First-principles data

Zr2NbSiN2 (Cm, no. 8) was studied in DFT-PBEsol, where its average distance between Si and its 5 nearest neighbours equals 2.561 Å.